Calculated properties

Crystal; Symmetry; Theory; Remark; Result
In2Ga2N3Sb; No. 6; PET-MAD-S 1.6 (machine-learned potential); without LO-TO splitting; top zone-centre optical mode 661 cm⁻¹
Fe-Co compound FeCo6; No. 166; DFT-PBEsol; -; V/N 10.5 Å3/atom